Simulation summary

| crystal | symmetry | system | method | remark | result |
|---|---|---|---|---|---|
| Bi2SnTe4 | R-3m, #166 | - | r²SCAN+rVV10 | - | average volume per atom 34 Å^3/atom |
| BiScSe3 | Pnma, #62 | - | the study of doping limits (r²SCAN+rVV10, against HSE06's band edges) | - | lowest Fermi level attainable by p-type doping, referenced to the VBM -0.06 eV; n-type doping limit below the CBM 0.08 eV |
| AgHg2O2(NO3) | Pnma, #62 | - | r²SCAN+D4 | - | total magnetic moment per atom 0.0 μB per atom |
| YCuTe2 | P2/m, #10 | - | the study of doping limits (r²SCAN+rVV10, against HSE06's band edges) | - | n-type doping limit below the CBM 0.438 eV; lowest Fermi level attainable by p-type doping, referenced to the VBM -0.34 eV |
| CeSiO | R-3m, #166 | (10-14) face | DFT-r2SCAN | on (10−14), N next to Ce, H to O | DFT-r2SCAN energy of side-by-side NH3 dissociation products -0.26 eV |
| NiPtGe2 | P21/m, #11 | - | DFT-r2SCAN | - | total magnetic moment per atom 0.0 μB per atom |
| chalcopyrite copper aluminium ditelluride | - | face: (0 0 1) | DFT-r2SCAN | - | surface energy of the most stable (001) termination 0.382 J/m2 |
| 1H-CaAlSi | P-6m2, #187 | - | RPBE | - | Ead of H using RPBE -0.45 eV |
| Nb7W | I4/mmm, #139 | - | DFT-r2SCAN | - | total magnetic moment per atom 0.0 μB per atom |
| BaCu4S4 | P-3m1, #164 | neutral Cu vacancy, Cu-rich | DFT-r2SCAN | - | formation enthalpy -0.6 eV |
| Cs2CaV2O7 | P21/c | - | r²SCAN+U | - | calculated bandgap 3.9 eV |
| LaPt2Al2 | I4/mmm, #139 | (105) face | DFT-r2SCAN | - | γ_surf 1.4 J/m2 |
| NiIr2 | Immm, #71 | (110) face | RPBE | on (110), next to Ir | dissociative chemisorption energy of H2 with fragments on neighbouring sites at the RPBE level -0.67 eV |
| Pb9TiO11 | P4, #75 | - | r²SCAN+rVV10 | - | mass per unit volume 9.11 g/cc; energy above the convex hull of competing phases 64 meV per atom; E_coh 4.58 eV/atom |
| Ge7MoTe16 | C2, #5 | - | r²SCANh | - | mass per unit volume 5.09 g/cc; energy above the convex hull of competing phases 79 meV per atom |
| TlTbTe2 | R-3m | - | r²SCAN+rVV10 | - | enthalpy of formation -1.2 eV/atom |